Relaxed structures from a DFT study of the CsCl-type RuAl(110) / 12.7 N atoms per nm² / CsCl-type RuAl(110) junction

They can include metastable forms and reference structures, such as a clean host or a free molecule. Learned potentials proposed many of the starting structures, and made any amorphous part.

The stack (Al49N8Ru49), relaxed in r2SCAN under constraints:
106
Lattice="7.3069 0 0 2.4356 8.6113 0 0 0 35" pbc="T T F"
Ru 3.653 0 6.5
Al 6.089 0.861 6.5
Ru 1.218 1.722 6.5
Al 3.653 2.583 6.5
Ru 6.089 3.445 6.5
Al 1.218 4.306 6.5
Ru 3.653 5.167 6.5
Al 6.089 6.028 6.5
Ru 8.525 6.889 6.5
Al 3.653 7.75 6.5
Ru 0 0 8.609
Al 2.436 0.861 8.609
Ru 4.871 1.722 8.609
Al 7.307 2.583 8.609
Ru 2.436 3.445 8.609
Al 4.871 4.306 8.609
Ru 7.307 5.167 8.609
Al 2.436 6.028 8.609
Ru 4.871 6.889 8.609
Al 7.307 7.75 8.609
Al 6.113 0.84 10.712
Ru 1.218 1.726 10.711
Al 3.654 2.584 10.67
Ru 6.092 3.429 10.698
Al 8.514 4.303 10.691
Ru 3.643 5.161 10.727
Al 6.081 6.006 10.708
Ru 8.52 6.871 10.729
Al 3.648 7.749 10.742
Ru 6.083 8.61 10.674
Al 7.321 7.834 12.728
Al 2.438 0.907 12.757
Ru 4.86 1.755 12.813
Al 7.242 2.52 12.788
Al 4.89 4.329 12.77
Al 2.521 6.089 12.796
Ru 0.012 0.01 12.943
Ru 2.437 3.477 12.863
Ru 7.346 5.072 12.934
Ru 4.951 6.902 12.89
N 8.286 3.742 14.18
Ru 8.187 6.747 14.822
Ru 3.47 0.02 14.91
Al 4.046 2.71 14.912
Al 6.065 1.006 14.987
Al 3.505 7.748 15.018
Ru 1.346 1.973 15.084
Al 5.738 5.839 15.095
Ru 2.382 4.555 15.353
N 4.438 4.558 15.434
N 2.515 6.459 15.94
N 7.586 8.262 15.937
N 0.342 0.665 16.301
N 5.18 2.222 16.391
N 7.205 5.744 16.402
N 5.013 7.429 16.391
Ru 4.348 3.906 17.4
Ru 1.96 0.502 17.531
Ru 6.902 2.171 17.534
Al 1.937 3.129 17.616
Ru 1.749 5.716 17.641
Ru 6.743 7.388 17.611
Al 9.157 8.222 17.698
Al 4.313 1.327 17.766
Al 6.702 4.685 17.81
Al 4.212 6.423 17.762
Ru 5.508 0.421 19.736
Ru 3.059 2.164 19.716
Ru 7.931 3.834 19.739
Al 3.027 4.726 19.741
Ru 5.455 5.571 19.736
Ru 3.044 7.327 19.734
Al 0.642 1.272 19.783
Al 5.488 2.986 19.785
Al 7.885 6.436 19.828
Al 5.484 8.164 19.803
Ru 1.844 0.429 21.878
Al 4.278 1.301 21.855
Ru 6.712 2.147 21.878
Al 1.849 3.012 21.868
Ru 4.274 3.879 21.869
Al 6.717 4.734 21.866
Ru 1.846 5.593 21.871
Al 4.272 6.461 21.865
Ru 6.703 7.322 21.876
Al 9.149 8.181 21.874
Ru 5.495 0.427 23.967
Al 0.624 1.288 23.967
Ru 3.059 2.149 23.967
Al 5.495 3.01 23.967
Ru 7.93 3.872 23.967
Al 3.059 4.733 23.967
Ru 5.495 5.594 23.967
Al 7.93 6.455 23.967
Ru 3.059 7.316 23.967
Al 5.495 8.177 23.967
Ru 1.841 0.427 26.077
Al 4.277 1.288 26.077
Ru 6.713 2.149 26.077
Al 1.841 3.01 26.077
Ru 4.277 3.872 26.077
Al 6.713 4.733 26.077
Ru 1.841 5.594 26.077
Al 4.277 6.455 26.077
Ru 6.713 7.316 26.077
Al 9.148 8.177 26.077

The stack (Al49N8Ru49), relaxed in r2SCAN under constraints:
106
Lattice="7.3069 0 0 2.4356 8.6113 0 0 0 35" pbc="T T F"
Ru 3.653 0 6.5
Al 6.089 0.861 6.5
Ru 1.218 1.722 6.5
Al 3.653 2.583 6.5
Ru 6.089 3.445 6.5
Al 1.218 4.306 6.5
Ru 3.653 5.167 6.5
Al 6.089 6.028 6.5
Ru 8.525 6.889 6.5
Al 3.653 7.75 6.5
Ru 0 0 8.609
Al 2.436 0.861 8.609
Ru 4.871 1.722 8.609
Al 7.307 2.583 8.609
Ru 2.436 3.445 8.609
Al 4.871 4.306 8.609
Ru 7.307 5.167 8.609
Al 2.436 6.028 8.609
Ru 4.871 6.889 8.609
Al 7.307 7.75 8.609
Al 3.683 2.557 10.645
Al 6.09 0.856 10.709
Ru 6.094 3.44 10.745
Al 8.511 4.3 10.662
Ru 3.646 5.19 10.684
Al 6.093 6.036 10.669
Al 3.626 7.755 10.669
Ru 6.076 8.608 10.748
Ru 1.22 1.72 10.76
Ru 8.514 6.875 10.756
Al 4.854 4.396 12.621
Al 7.286 7.746 12.744
Al 2.446 0.86 12.793
Al 7.331 2.567 12.77
Ru 2.545 3.418 12.779
Al 2.436 5.983 12.776
Ru 7.372 5.172 12.92
Ru 4.79 6.979 12.902
Ru 4.84 1.707 12.969
Ru 9.72 8.579 13.008
N 5.684 5.519 13.966
N 4.138 3.249 14.056
N 7.23 3.405 14.53
N 7.295 0.01 14.925
Al 1.67 3.932 15.033
Al 5.543 4.052 15.131
Ru 7.811 8.413 15.225
Ru 2.642 6.704 15.268
Ru 1.814 0.477 15.372
Al 5.219 6.694 15.413
Ru 4.241 1.905 15.59
Al 6.92 1.937 15.684
N 2.302 2.414 16.034
N 6.762 7.181 16.343
N 1.708 5.256 16.384
N 5.107 5.141 16.562
Ru 3.526 0.004 17.573
Ru 3.355 5.286 17.6
Ru 8.352 6.918 17.553
Ru 1.08 1.74 17.668
Ru 5.735 3.459 17.671
Al 3.38 2.64 17.846
Al 3.502 7.845 17.752
Al 5.885 0.923 17.876
Al 8.183 4.26 17.852
Al 5.962 6.073 17.937
Ru 7.103 0.002 19.818
Al 7.073 2.596 19.844
Ru 2.209 3.504 19.839
Ru 4.656 6.934 19.835
Al 2.217 0.894 19.857
Ru 4.633 1.745 19.857
Al 4.648 4.349 19.892
Ru 7.102 5.192 19.868
Al 2.224 6.067 19.872
Al 7.101 7.784 19.872
Ru 3.443 0.027 21.964
Al 5.883 0.892 21.954
Ru 1.001 1.759 21.955
Al 3.433 2.622 21.969
Ru 5.875 3.474 21.962
Al 8.314 4.335 21.98
Ru 3.435 5.213 21.971
Al 5.866 6.059 21.966
Ru 8.303 6.922 21.971
Al 3.432 7.794 21.97
Ru 7.09 0.033 24.063
Al 2.219 0.894 24.063
Ru 4.654 1.755 24.063
Al 7.09 2.616 24.063
Ru 2.219 3.478 24.063
Al 4.654 4.339 24.063
Ru 7.09 5.2 24.063
Al 2.219 6.061 24.063
Ru 4.654 6.922 24.063
Al 7.09 7.783 24.063
Ru 3.437 0.033 26.172
Al 5.872 0.894 26.172
Ru 1.001 1.755 26.172
Al 3.437 2.616 26.172
Ru 5.872 3.478 26.172
Al 8.308 4.339 26.172
Ru 3.437 5.2 26.172
Al 5.872 6.061 26.172
Ru 8.308 6.922 26.172
Al 3.437 7.783 26.172

The stack (Al49N8Ru49), relaxed in r2SCAN under constraints:
106
Lattice="7.3069 0 0 2.4356 8.6113 0 0 0 35" pbc="T T F"
Ru 3.653 0 6.5
Al 6.089 0.861 6.5
Ru 1.218 1.722 6.5
Al 3.653 2.583 6.5
Ru 6.089 3.445 6.5
Al 1.218 4.306 6.5
Ru 3.653 5.167 6.5
Al 6.089 6.028 6.5
Ru 8.525 6.889 6.5
Al 3.653 7.75 6.5
Ru 0 0 8.609
Al 2.436 0.861 8.609
Ru 4.871 1.722 8.609
Al 7.307 2.583 8.609
Ru 2.436 3.445 8.609
Al 4.871 4.306 8.609
Ru 7.307 5.167 8.609
Al 2.436 6.028 8.609
Ru 4.871 6.889 8.609
Al 7.307 7.75 8.609
Ru 3.655 0.002 10.715
Al 6.099 0.86 10.712
Ru 1.222 1.728 10.713
Al 3.662 2.58 10.706
Ru 6.089 3.442 10.711
Al 8.518 4.306 10.7
Ru 3.647 5.173 10.698
Al 6.08 6.037 10.71
Ru 8.53 6.887 10.695
Al 3.662 7.761 10.712
Al 2.431 0.843 12.83
Ru 4.872 1.7 12.836
Al 7.297 2.568 12.826
Ru 2.422 3.443 12.806
Al 4.854 4.307 12.775
Ru 7.299 5.172 12.822
Al 2.435 6.01 12.782
Al 7.311 7.74 12.784
Ru 4.861 6.895 12.86
Ru 2.439 8.586 12.856
Al 3.588 2.529 14.758
Al 8.417 4.22 14.769
Al 6.06 6.027 14.809
Al 6.194 0.948 14.853
Al 3.724 7.812 14.925
Ru 1.264 1.718 15.042
Ru 5.954 3.521 15.012
Ru 8.626 6.899 15.014
Ru 3.809 0.006 15.147
Ru 3.637 5.178 15.073
N 1.894 5.284 16.147
N 4.289 3.478 16.234
N 6.979 7.001 16.164
N 1.696 2.406 17.005
Al 7.1 2.566 17.022
N 3.837 0.659 17.059
Ru 1.959 0.191 17.307
Ru 5.639 0.015 17.416
Ru 2.685 6.693 17.374
Al 3.504 2.394 17.664
N 6.998 4.329 17.746
Ru 4.548 4.885 17.65
Al 1.633 4.249 17.765
Al 6.685 6.179 17.771
N 4.597 6.877 17.774
N 6.632 1.471 18.463
Ru 2.582 8.545 19.533
Ru 5.117 1.587 19.745
Ru 5.039 6.826 19.685
Ru 7.584 5.045 19.814
Al 2.624 0.803 19.913
Al 7.611 2.516 19.933
Ru 2.774 3.354 19.853
Al 2.647 5.89 19.897
Al 7.51 7.617 19.917
Al 5.156 4.21 19.992
Al 6.324 0.761 21.946
Ru 1.444 1.64 21.941
Ru 8.775 6.815 21.92
Al 3.87 7.694 21.921
Ru 6.302 8.509 21.916
Al 3.912 2.485 21.998
Ru 6.34 3.343 21.959
Al 1.476 4.234 21.981
Ru 3.917 5.113 21.964
Al 6.355 5.938 21.958
Al 2.677 0.771 24.05
Ru 5.113 1.633 24.05
Al 7.549 2.494 24.05
Ru 2.677 3.355 24.05
Al 5.113 4.216 24.05
Ru 7.549 5.077 24.05
Al 2.677 5.938 24.05
Ru 5.113 6.799 24.05
Al 7.549 7.66 24.05
Ru 2.677 8.522 24.05
Al 6.331 0.771 26.159
Ru 1.46 1.633 26.159
Al 3.895 2.494 26.159
Ru 6.331 3.355 26.159
Al 1.46 4.216 26.159
Ru 3.895 5.077 26.159
Al 6.331 5.938 26.159
Ru 8.766 6.799 26.159
Al 3.895 7.66 26.159
Ru 6.331 8.522 26.159

The stack (Al47N8Ru47), relaxed in r2SCAN under constraints:
102
Lattice="7.3069 0 0 2.4356 8.6113 0 0 0 35" pbc="T T F"
Ru 3.653 0 6.5
Al 6.089 0.861 6.5
Ru 1.218 1.722 6.5
Al 3.653 2.583 6.5
Ru 6.089 3.445 6.5
Al 1.218 4.306 6.5
Ru 3.653 5.167 6.5
Al 6.089 6.028 6.5
Ru 8.525 6.889 6.5
Al 3.653 7.75 6.5
Ru 0 0 8.609
Al 2.436 0.861 8.609
Ru 4.871 1.722 8.609
Al 7.307 2.583 8.609
Ru 2.436 3.445 8.609
Al 4.871 4.306 8.609
Ru 7.307 5.167 8.609
Al 2.436 6.028 8.609
Ru 4.871 6.889 8.609
Al 7.307 7.75 8.609
Al 3.66 2.582 10.649
Al 6.09 0.868 10.687
Ru 1.219 1.737 10.748
Ru 6.106 3.469 10.722
Al 1.221 4.296 10.678
Ru 3.645 5.175 10.729
Al 6.088 6.038 10.697
Al 3.654 7.75 10.672
Ru 6.097 8.588 10.733
Ru 8.512 6.865 10.751
Al 2.454 0.841 12.736
Al 4.896 4.341 12.661
Al 2.437 6.014 12.711
Ru 4.817 1.786 12.85
Al 7.247 2.527 12.775
Al 7.337 7.837 12.796
Ru 2.431 3.413 12.944
Ru 2.482 8.609 12.874
Ru 4.966 6.873 12.996
Ru 7.296 5.192 13.097
N 4.14 3.279 14.113
N 3.179 6.981 14.139
N 1.636 4.768 14.239
N 5.788 5.701 14.404
Al 5.9 0.792 14.874
Ru 3.236 1.68 15.087
Ru 8.128 3.247 15.104
Al 3.747 8.518 15.053
Al 4.945 4.335 15.425
Al 2.373 5.942 15.498
Ru 6.526 7.266 15.464
N 6.468 3.59 16.13
N 8.085 6.489 16.399
N 3.635 5.041 16.509
Ru 9.114 8.163 16.919
Ru 2.197 0.452 17.241
Al 2.616 3.429 17.159
Al 4.677 1.216 17.288
Ru 7.221 5.018 17.264
Al 4.721 6.447 17.312
Ru 7.3 2.281 17.354
N 0.433 0.48 18.239
Ru 3.6 2.331 19.311
Ru 8.445 4.089 19.337
Ru 6.032 0.599 19.415
Al 5.992 3.19 19.409
Ru 6.017 5.758 19.38
Al 8.439 6.628 19.437
Ru 3.543 7.497 19.356
Al 6.015 8.339 19.402
Al 3.56 4.895 19.489
Al 1.263 1.61 19.62
Al 4.794 1.487 21.532
Ru 7.228 2.35 21.547
Ru 4.823 4.056 21.517
Al 7.254 4.925 21.539
Ru 2.357 5.784 21.524
Ru 7.223 7.514 21.515
Ru 2.38 0.591 21.552
Al 2.393 3.211 21.551
Al 4.782 6.638 21.555
Al 2.365 8.363 21.567
Ru 6.017 0.61 23.635
Al 1.146 1.472 23.635
Ru 3.582 2.333 23.635
Al 6.017 3.194 23.635
Ru 8.453 4.055 23.635
Al 3.582 4.916 23.635
Ru 6.017 5.777 23.635
Al 8.453 6.638 23.635
Ru 3.582 7.499 23.635
Al 6.017 8.361 23.635
Ru 2.364 0.61 25.745
Al 4.8 1.472 25.745
Ru 7.235 2.333 25.745
Al 2.364 3.194 25.745
Ru 4.8 4.055 25.745
Al 7.235 4.916 25.745
Ru 2.364 5.777 25.745
Al 4.8 6.638 25.745
Ru 7.235 7.499 25.745
Al 9.671 8.361 25.745

The stack (Al54N8Ru54), relaxed in r2SCAN under constraints:
116
Lattice="7.3069 0 0 2.4356 8.6113 0 0 0 35" pbc="T T F"
Ru 3.653 0 6.5
Al 6.089 0.861 6.5
Ru 1.218 1.722 6.5
Al 3.653 2.583 6.5
Ru 6.089 3.445 6.5
Al 1.218 4.306 6.5
Ru 3.653 5.167 6.5
Al 6.089 6.028 6.5
Ru 8.525 6.889 6.5
Al 3.653 7.75 6.5
Ru 0 0 8.609
Al 2.436 0.861 8.609
Ru 4.871 1.722 8.609
Al 7.307 2.583 8.609
Ru 2.436 3.445 8.609
Al 4.871 4.306 8.609
Ru 7.307 5.167 8.609
Al 2.436 6.028 8.609
Ru 4.871 6.889 8.609
Al 7.307 7.75 8.609
Ru 3.651 0.003 10.703
Al 6.069 0.872 10.706
Ru 1.222 1.723 10.697
Al 3.656 2.581 10.727
Ru 6.091 3.446 10.711
Al 1.22 4.3 10.716
Ru 3.657 5.161 10.699
Al 6.1 6.018 10.713
Ru 8.517 6.885 10.696
Al 3.654 7.746 10.696
Al 2.437 6.055 12.745
Ru 7.297 0.023 12.784
Al 2.459 0.86 12.804
Al 7.305 2.587 12.8
Al 4.875 4.313 12.788
Ru 4.891 6.888 12.806
Al 7.315 7.769 12.796
Ru 4.881 1.749 12.89
Ru 2.438 3.448 12.87
Ru 7.32 5.145 12.876
Al 3.653 7.79 14.709
Al 6.121 6.052 14.82
Al 6.029 0.727 14.873
Al 3.539 2.474 14.948
Al 1.217 4.222 14.932
Ru 3.598 5.159 14.943
Ru 1.109 1.691 14.976
Ru 8.53 6.865 14.967
Ru 6.081 8.584 15.073
Ru 6.006 3.439 15.204
N 6.856 1.874 16.222
N 5.15 4.958 16.217
N 2.98 6.757 16.169
N 7.671 6.213 16.71
N 5.705 7.869 16.873
Ru 3.665 3.689 17.126
Ru 8.133 2.937 17.337
Al 1.937 5.572 17.364
Al 6.023 5.967 17.517
Al 3.851 7.773 17.476
Ru 3.041 1.135 17.556
Al 5.538 2.02 17.624
Ru 7.578 8.067 17.63
N 2.464 2.901 18.458
N 2.302 8.045 18.555
N 4.654 6.411 18.746
Ru 6.564 1.032 19.688
Ru 4.12 2.732 19.726
Ru 1.687 4.435 19.668
Al 6.55 3.662 19.765
Al 4.099 0.214 19.904
Ru 6.445 6.301 19.888
Al 8.866 6.962 19.935
Ru 4.073 8 19.909
Al 1.622 1.859 19.962
Al 4.006 5.228 19.974
Al 5.295 1.879 21.929
Ru 7.699 2.755 21.919
Al 2.847 3.596 21.95
Ru 5.299 4.436 21.928
Al 7.727 5.311 21.943
Al 0.38 0.174 22.024
Ru 2.856 1.016 21.962
Ru 2.838 6.188 21.955
Al 5.266 7.038 22.034
Ru 7.719 7.92 21.958
Al 4.069 0.17 24.081
Ru 6.497 1.039 24.077
Al 1.633 1.9 24.057
Ru 4.075 2.753 24.066
Al 6.513 3.618 24.066
Ru 1.638 4.473 24.061
Al 4.078 5.331 24.059
Ru 6.513 6.191 24.071
Al 8.939 7.059 24.072
Ru 4.065 7.921 24.089
Al 0.417 0.168 26.167
Ru 2.852 1.029 26.167
Al 5.288 1.89 26.167
Ru 7.724 2.751 26.167
Al 2.852 3.612 26.167
Ru 5.288 4.473 26.167
Al 7.724 5.334 26.167
Ru 2.852 6.196 26.167
Al 5.288 7.057 26.167
Ru 7.724 7.918 26.167
Al 4.07 0.168 28.277
Ru 6.506 1.029 28.277
Al 1.634 1.89 28.277
Ru 4.07 2.751 28.277
Al 6.506 3.612 28.277
Ru 1.634 4.473 28.277
Al 4.07 5.334 28.277
Ru 6.506 6.196 28.277
Al 8.941 7.057 28.277
Ru 4.07 7.918 28.277

The stack (Al50N8Ru50), relaxed in r2SCAN under constraints:
108
Lattice="7.3069 0 0 2.4356 8.6113 0 0 0 35" pbc="T T F"
Ru 3.653 0 6.5
Al 6.089 0.861 6.5
Ru 1.218 1.722 6.5
Al 3.653 2.583 6.5
Ru 6.089 3.445 6.5
Al 1.218 4.306 6.5
Ru 3.653 5.167 6.5
Al 6.089 6.028 6.5
Ru 8.525 6.889 6.5
Al 3.653 7.75 6.5
Ru 0 0 8.609
Al 2.436 0.861 8.609
Ru 4.871 1.722 8.609
Al 7.307 2.583 8.609
Ru 2.436 3.445 8.609
Al 4.871 4.306 8.609
Ru 7.307 5.167 8.609
Al 2.436 6.028 8.609
Ru 4.871 6.889 8.609
Al 7.307 7.75 8.609
Al 6.09 0.865 10.695
Ru 1.222 1.726 10.715
Al 3.644 2.587 10.705
Ru 6.091 3.449 10.702
Al 8.516 4.31 10.716
Ru 3.651 5.168 10.7
Al 6.1 6.024 10.715
Ru 8.533 6.892 10.705
Al 3.668 7.746 10.7
Ru 6.091 8.609 10.71
Ru 0.031 0.003 12.8
Al 2.453 0.856 12.828
Ru 4.87 1.727 12.81
Al 7.304 2.613 12.814
Al 4.878 4.308 12.788
Al 2.428 6.048 12.778
Ru 4.876 6.876 12.836
Al 7.325 7.756 12.786
Ru 2.425 3.46 12.866
Ru 7.309 5.168 12.876
Al 6.165 0.923 14.702
Al 3.57 2.473 14.785
Al 3.718 7.827 14.809
Al 8.436 4.263 14.931
Al 6.135 6.058 14.872
Ru 5.919 3.44 15.046
Ru 3.57 5.17 14.981
Ru 8.533 6.847 15.041
Ru 6.174 8.502 15.034
Ru 1.173 1.7 15.095
N 5.236 4.994 16.105
N 2.96 6.701 16.104
N 8.049 8.504 16.122
N 4.414 2.577 16.446
N 1.07 0.673 16.747
N 1.518 3.716 16.716
N 5.793 7.478 16.718
Al 5.061 1.133 17.417
Ru 2.745 0.408 17.792
Ru 7.739 2.168 17.831
Al 2.923 2.983 17.759
Ru 5.317 3.874 17.751
Ru 2.752 5.528 17.773
Ru 7.562 7.282 17.765
Al 2.713 7.962 17.826
Al 7.693 4.784 17.952
Al 5.152 6.291 17.973
N 5.902 2.068 18.761
Ru 6.454 0.398 19.879
Ru 4.055 2.101 19.878
Ru 3.981 7.303 19.922
Al 1.598 1.25 20.045
Ru 1.647 3.807 19.958
Al 4.026 4.723 19.983
Ru 6.456 5.582 19.967
Al 8.872 6.4 19.967
Al 6.438 8.115 19.995
Al 6.548 3.119 20.181
Ru 2.826 0.407 22.075
Al 5.255 1.279 22.094
Ru 7.694 2.113 22.115
Al 2.827 2.98 22.085
Ru 5.232 3.862 22.108
Al 7.7 4.728 22.1
Ru 2.814 5.574 22.079
Al 5.246 6.445 22.083
Ru 7.699 7.317 22.069
Al 2.816 8.157 22.073
Ru 6.47 0.408 24.187
Al 1.599 1.269 24.187
Ru 4.034 2.13 24.187
Al 6.47 2.991 24.187
Ru 1.599 3.853 24.187
Al 4.034 4.714 24.187
Ru 6.47 5.575 24.187
Al 8.906 6.436 24.187
Ru 4.034 7.297 24.187
Al 6.47 8.158 24.187
Ru 2.817 0.408 26.296
Al 5.252 1.269 26.296
Ru 7.688 2.13 26.296
Al 2.817 2.991 26.296
Ru 5.252 3.853 26.296
Al 7.688 4.714 26.296
Ru 2.817 5.575 26.296
Al 5.252 6.436 26.296
Ru 7.688 7.297 26.296
Al 2.817 8.158 26.296

The stack (Al48N8Ru48, net moment 5.6 μB), relaxed in r2SCAN under constraints:
104
Lattice="7.3069 0 0 2.4356 8.6113 0 0 0 35" pbc="T T F"
Ru 3.653 0 6.5
Al 6.089 0.861 6.5
Ru 1.218 1.722 6.5
Al 3.653 2.583 6.5
Ru 6.089 3.445 6.5
Al 1.218 4.306 6.5
Ru 3.653 5.167 6.5
Al 6.089 6.028 6.5
Ru 8.525 6.889 6.5
Al 3.653 7.75 6.5
Ru 0 0 8.609
Al 2.436 0.861 8.609
Ru 4.871 1.722 8.609
Al 7.307 2.583 8.609
Ru 2.436 3.445 8.609
Al 4.871 4.306 8.609
Ru 7.307 5.167 8.609
Al 2.436 6.028 8.609
Ru 4.871 6.889 8.609
Al 7.307 7.75 8.609
Ru 3.654 0.002 10.749
Ru 1.228 1.717 10.704
Al 3.685 2.567 10.702
Ru 6.099 3.466 10.711
Al 1.227 4.295 10.678
Ru 3.665 5.135 10.713
Al 6.045 6.061 10.687
Ru 8.478 6.896 10.709
Al 3.643 7.745 10.683
Al 6.077 0.866 10.754
Al 2.408 5.992 12.582
Al 7.281 2.461 12.686
Al 2.452 0.89 12.789
Al 4.904 4.332 12.819
Ru 7.311 5.145 12.864
Ru 4.837 6.907 12.922
Al 7.284 7.785 12.851
Ru 2.483 8.549 12.886
Ru 4.834 1.817 12.966
Ru 2.379 3.473 12.968
N 8.42 4.301 14.247
N 2.815 6.778 14.194
Al 6.254 0.971 14.827
Ru 6.646 3.49 14.94
Ru 3.643 0.194 15.046
Ru 1.387 1.704 15.044
Ru 6.135 6.233 15.067
Al 4.028 3.352 15.245
Al 3.84 7.837 15.252
Al 1.961 5.56 15.354
N 3.092 1.932 16.155
N 7.714 6.116 16.236
N 5.329 0.315 16.294
N 3.199 4.662 16.368
N 5.627 3.209 16.64
N 3.407 7.457 17.116
Al 4.407 5.857 17.23
Ru 7.319 2.325 17.317
Ru 6.746 4.789 17.268
Ru 2.122 0.599 17.387
Al 2.314 3.392 17.448
Ru 6.82 7.408 17.433
Al 4.631 1.657 17.489
Al 9.173 8.392 17.49
Ru 3.358 7.43 19.372
Ru 5.742 0.605 19.54
Ru 3.287 2.326 19.53
Ru 8.14 4.019 19.455
Ru 5.743 5.727 19.481
Al 8.196 6.604 19.545
Al 0.877 1.412 19.605
Al 5.711 3.172 19.62
Al 5.749 8.342 19.623
Al 3.296 4.862 19.695
Al 6.955 4.876 21.648
Al 4.503 6.6 21.649
Al 9.403 8.31 21.625
Ru 2.067 0.559 21.666
Al 4.507 1.441 21.675
Ru 6.956 2.289 21.673
Al 2.077 3.173 21.669
Ru 4.526 4.022 21.689
Ru 2.067 5.76 21.653
Ru 6.954 7.457 21.656
Ru 5.731 0.574 23.761
Al 0.86 1.435 23.761
Ru 3.295 2.296 23.761
Al 5.731 3.157 23.761
Ru 8.167 4.018 23.761
Al 3.295 4.879 23.761
Ru 5.731 5.741 23.761
Al 8.167 6.602 23.761
Ru 3.295 7.463 23.761
Al 5.731 8.324 23.761
Ru 2.078 0.574 25.87
Al 4.513 1.435 25.87
Ru 6.949 2.296 25.87
Al 2.078 3.157 25.87
Ru 4.513 4.018 25.87
Al 6.949 4.879 25.87
Ru 2.078 5.741 25.87
Al 4.513 6.602 25.87
Ru 6.949 7.463 25.87
Al 9.384 8.324 25.87

One of the parted halves (Al24N4Ru25), relaxed in r2SCAN with the first 20 atoms held:
53
Lattice="7.3069 0 0 2.4356 8.6113 0 0 0 35" pbc="T T F"
Ru 3.653 0 6.5
Al 6.089 0.861 6.5
Ru 1.218 1.722 6.5
Al 3.653 2.583 6.5
Ru 6.089 3.445 6.5
Al 1.218 4.306 6.5
Ru 3.653 5.167 6.5
Al 6.089 6.028 6.5
Ru 8.525 6.889 6.5
Al 3.653 7.75 6.5
Ru 0 0 8.609
Al 2.436 0.861 8.609
Ru 4.871 1.722 8.609
Al 7.307 2.583 8.609
Ru 2.436 3.445 8.609
Al 4.871 4.306 8.609
Ru 7.307 5.167 8.609
Al 2.436 6.028 8.609
Ru 4.871 6.889 8.609
Al 7.307 7.75 8.609
Ru 3.653 0 10.709
Al 6.101 0.851 10.717
Ru 1.225 1.708 10.696
Al 3.657 2.582 10.694
Ru 6.084 3.455 10.688
Al 8.522 4.321 10.709
Ru 3.667 5.17 10.712
Al 6.09 6.043 10.741
Ru 8.521 6.898 10.739
Al 3.643 7.744 10.681
Al 7.322 2.592 12.652
Al 2.409 5.969 12.713
Al 2.476 0.85 12.763
Ru 4.863 1.757 12.845
Al 4.859 4.295 12.77
Al 7.306 7.792 12.77
Ru 2.46 3.411 12.863
Ru 4.811 6.907 12.928
Ru 7.278 5.183 12.979
Ru 2.507 8.591 12.957
Ru 6.291 3.317 14.838
Ru 1.171 1.771 14.86
Al 5.77 0.833 14.965
Al 1.572 4.359 14.986
Ru 5.365 5.688 15.008
Ru 5.903 8.51 14.993
N 0.126 0.064 15.09
Ru 3.69 2.694 15.115
Al 3.252 6.998 15.33
Al 7.522 6.685 15.485
N 1.82 5.953 15.821
N 4.811 4.068 15.866
N 2.69 1.313 15.99

One of the parted halves (Al24N4Ru23), relaxed in r2SCAN with the first 20 atoms held:
51
Lattice="7.3069 0 0 2.4356 8.6113 0 0 0 35" pbc="T T F"
Ru 5.738 0.683 23.792
Al 0.866 1.544 23.792
Ru 3.302 2.405 23.792
Al 5.738 3.266 23.792
Ru 8.173 4.128 23.792
Al 3.302 4.989 23.792
Ru 5.738 5.85 23.792
Al 8.173 6.711 23.792
Ru 3.302 7.572 23.792
Al 5.738 8.433 23.792
Ru 2.084 0.683 25.901
Al 4.52 1.544 25.901
Ru 6.955 2.405 25.901
Al 2.084 3.266 25.901
Ru 4.52 4.128 25.901
Al 6.955 4.989 25.901
Ru 2.084 5.85 25.901
Al 4.52 6.711 25.901
Ru 6.955 7.572 25.901
Al 9.391 8.433 25.901
N 7.598 4.049 16.224
N 5.463 0.295 16.384
N 3.138 2.465 17.231
N 3.42 7.557 17.263
Al 7.018 0.21 17.394
Al 4.701 1.634 17.426
Al 1.426 3.005 17.375
Ru 7.027 7.583 17.426
Ru 7.231 5.133 17.508
Al 4.827 6.496 17.528
Ru 2.182 0.606 17.607
Ru 3.252 2.468 19.438
Ru 5.737 0.725 19.539
Ru 3.328 7.556 19.486
Al 0.841 1.554 19.61
Al 5.723 3.259 19.609
Ru 8.158 4.19 19.592
Ru 5.774 5.81 19.611
Al 8.209 6.78 19.569
Al 5.79 8.413 19.644
Al 3.326 4.995 19.665
Ru 2.09 0.684 21.675
Al 4.512 1.554 21.67
Ru 6.966 2.418 21.668
Al 2.11 3.26 21.711
Ru 4.516 4.115 21.691
Ru 2.082 5.869 21.68
Al 4.505 6.71 21.697
Ru 6.961 7.565 21.702
Al 9.398 8.445 21.676
Al 6.946 4.985 21.75

One of the parted halves (Al24N5Ru24), relaxed in r2SCAN with the first 20 atoms held:
53
Lattice="7.3069 0 0 2.4356 8.6113 0 0 0 35" pbc="T T F"
Ru 3.653 0 6.5
Al 6.089 0.861 6.5
Ru 1.218 1.722 6.5
Al 3.653 2.583 6.5
Ru 6.089 3.445 6.5
Al 1.218 4.306 6.5
Ru 3.653 5.167 6.5
Al 6.089 6.028 6.5
Ru 8.525 6.889 6.5
Al 3.653 7.75 6.5
Ru 0 0 8.609
Al 2.436 0.861 8.609
Ru 4.871 1.722 8.609
Al 7.307 2.583 8.609
Ru 2.436 3.445 8.609
Al 4.871 4.306 8.609
Ru 7.307 5.167 8.609
Al 2.436 6.028 8.609
Ru 4.871 6.889 8.609
Al 7.307 7.75 8.609
Al 3.667 7.737 10.648
Ru 3.669 0.002 10.728
Al 6.071 0.873 10.691
Ru 1.238 1.728 10.701
Ru 6.081 3.441 10.709
Al 8.522 4.312 10.736
Ru 3.64 5.148 10.696
Al 6.08 6.02 10.702
Ru 8.494 6.893 10.742
Al 3.647 2.578 10.76
Al 2.447 0.85 12.743
Al 7.336 2.571 12.661
Al 4.845 4.294 12.707
Al 2.425 6.04 12.679
Ru 7.303 0.005 12.774
Ru 4.831 6.878 12.833
Al 7.247 7.713 12.831
Ru 4.879 1.683 13.038
Ru 2.417 3.503 12.996
Ru 7.241 5.11 13.083
Ru 6.179 0.215 14.945
Ru 6.383 3.034 14.887
Al 3.576 7.578 14.901
Ru 3.479 0.077 14.973
Ru 5.545 5.683 15.028
N 4.836 1.624 15.116
Al 1.454 1.997 15.061
Al 4.061 3.462 15.089
N 7.206 4.777 15.118
Al 1.644 5.296 15.29
N 2.339 3.595 15.471
N 9.258 7.088 15.642
N 5.194 7.219 15.956
